Task: estimate the DFT (LDA) result for LuYAl2O6 in No. 31.
Answer: net magnetic moment μ 0.00 Bohr magnetons per atom

Q: What does DFT (LDA) give for Al3BO6 in No. 4?
A: The net magnetic moment μ is 0.00 Bohr magnetons per atom.

Task: estimate the rev-vdW-DF2 result for CaTiBr6 in C2.
Answer: net magnetic moment μ 0.00 Bohr magnetons per atom

Q: What does DFT-r2SCAN give for TlHf2TiS6 in No. 189 (remark: the magnetic order is undecided)?
A: The net magnetic moment μ is 0.00 Bohr magnetons per atom.

Q: What does DFT-r2SCAN give for TaCoAs in No. 62?
A: The net magnetic moment μ is 0.26 Bohr magnetons per atom.

Task: estimate the r²SCAN+rVV10 result for Tl2MoS4 in No. 121.
Answer: net magnetic moment μ 0.00 Bohr magnetons per atom

Task: estimate the r²SCAN+rVV10 result for MgGa2GeO6 in No. 146.
Answer: net magnetic moment μ 0.00 Bohr magnetons per atom

Task: estimate the DFT-r2SCAN result for CrB-type ScSi in No. 63.
Answer: net magnetic moment μ 0.00 Bohr magnetons per atom

Task: estimate the DFT-r2SCAN result for Sr2MnRhSi2 in No. 115.
Answer: net magnetic moment μ 0.46 Bohr magnetons per atom

Task: estimate the DFT-PBE result for LuRh2 Laves phase.
Answer: net magnetic moment μ 0.00 Bohr magnetons per atom

Q: What does r²SCAN+rVV10 give for GeTaS4 in No. 156 (remark: the magnetic order is undecided)?
A: The net magnetic moment μ is 0.12 Bohr magnetons per atom.

Q: What does r²SCAN+rVV10 give for Y2ThTe3 in No. 71?
A: The net magnetic moment μ is 0.00 Bohr magnetons per atom.

Q: What does HSE06+D3 give for TaSI2 in C2/m?
A: The net magnetic moment μ is 0.00 Bohr magnetons per atom.

Q: What does DFT-PBEsol give for LiMgHfPd in No. 129?
A: The net magnetic moment μ is 0.00 Bohr magnetons per atom.

Q: What does DFT-PBEsol give for BaPd5 in No. 191?
A: The net magnetic moment μ is 0.00 Bohr magnetons per atom.

Q: What does r²SCAN+rVV10 give for Cd3SiO5 in No. 129?
A: The net magnetic moment μ is 0.00 Bohr magnetons per atom.

Q: What does r²SCAN+rVV10 give for double perovskite NaBa2IO6?
A: The net magnetic moment μ is 0.00 Bohr magnetons per atom.

Task: estimate the DFT-HSE06 result for InAlS3 in No. 36.
Answer: net magnetic moment μ 0.00 Bohr magnetons per atom

Q: What does DFT-PBE give for ZrTiAs in No. 129?
A: The net magnetic moment μ is 0.00 Bohr magnetons per atom.

Task: estimate the DFT-r2SCAN result for NaGaAlF7 in No. 74.
Answer: net magnetic moment μ 0.00 Bohr magnetons per atom

Q: What does r²SCAN+rVV10 give for Ti2CBr2 in R-3m?
A: The net magnetic moment μ is 0.00 Bohr magnetons per atom.

Task: estimate the r²SCAN+rVV10 result for BaZr2TeS3 in No. 139.
Answer: net magnetic moment μ 0.00 Bohr magnetons per atom

Task: estimate the DFT-PBE result for La2Ni3 in P-3m1.
Answer: net magnetic moment μ 0.00 Bohr magnetons per atom

Q: What does DFT-PBE give for ZrVGe in No. 129?
A: The net magnetic moment μ is 0.00 Bohr magnetons per atom.